tetragonal LaScSbF (I4/mmm) / r2SCAN+rVV10 / theoretical band gap 0.00 eV
cubic Fe5Ni4Ge4 (P-43m) / r2SCAN meta-GGA / volume 13.5 Å3/atom
MgThSnBr8 (I-4) / optB86b-vdW / formation enthalpy -1.38 eV/atom
rhombohedral AgPa(BO3)2 (R-3) / r2SCAN with spin-orbit coupling / VBM spin splitting (r2SCAN) 0.000 meV / αR (VBM, r2SCAN) 0.00 eV Å / r²SCAN spin-splitting energy ΔE at the CBM 0.000 meV / Rashba coupling strength αR at the bottom of the conduction band in r2SCAN 0.00 eV Å / r2SCAN VBM valley splitting 0.000 meV
hexagonal CaPt6B3 (P-6m2) / r2SCAN meta-GGA / volume 15.6 Å3/atom
orthorhombic Mn2TiO5 (Cmc21) / r2SCAN+U / theoretical smallest direct gap 0.88 eV
Ca3Nd2Ir3O12 (P-62m) / DFT (PBE) (remark: 4f moments left out) / maximum local magnetic moment 0.42 μ_B / Js 0.03 T / unsigned degree of spin polarisation at EF 3 % / lowest energy among non-FM spin configurations, referenced to FM -1 meV per magnetic atom
orthorhombic HfH3(BH4) (Pccm) / DFT (PBE) / magnetic moment per atom 0.00 Bohr magnetons per atom
rhombohedral KScSe2 (R-3m) / r2SCAN meta-GGA / density 3.85 g cm⁻³ / cohesive energy per atom 4.36 eV/atom
orthorhombic LiAl(CN2)2 (Pnnm) / DFT (PBEsol) / formation enthalpy -0.57 eV/atom
spinel NiMn2O4 / HSE06 hybrid DFT / Heyd–Scuseria–Ernzerhof (HSE06) energy gap Eg 0.00 eV
cubic IrPtSi (F-43m) / DFT (PBE) / bulk elastic modulus 237 GPa